Computed values

## Ta2NbV3 intermetallic (R-3m)
DFT (r2SCAN) results
enthalpy of formation: -0.05 eV atom⁻¹

## Mo2Cu3Ni intermetallic (P-6m2)
DFT (r2SCAN) results
enthalpy of formation: 0.31 eV atom⁻¹

## Hf4BN3 (Pm-3m)
mBEEF results
enthalpy of formation: -1.60 eV atom⁻¹

## PtRhAl2 intermetallic (I-4m2)
DFT (LDA) results
remark: doubtful: it includes the strain energy of another functional's geometry
enthalpy of formation: -0.87 eV atom⁻¹

## InAuSSe (I212121)
SevenNet-0 (machine-learned potential) results
enthalpy of formation: -0.30 eV atom⁻¹

## Ga7P2N4Sb (R3m)
r2SCAN+rVV10 results
enthalpy of formation: -0.25 eV atom⁻¹

## MgSn2Bi2 intermetallic (Cmc21)
DFT (LDA) results
remark: doubtful: it includes the strain energy of another functional's geometry
enthalpy of formation: -0.03 eV atom⁻¹

## Zr4PdHg intermetallic (P4/mmm)
TM results
enthalpy of formation: -0.34 eV atom⁻¹